Computed values

Compound & Method & Remark & Shortest distance to an Zr atom at the bottom of the step [Å] & Size of the Hirshfeld local spin moment at the step foot [Bohr magnetons] \\
\hline
lone W adatom at a square-microfaceted A step on Zr(0001) & PBEsol & the adatom is metastable, as it's lower once it enters or rearranges the surface & 2.58 & 0.00 \\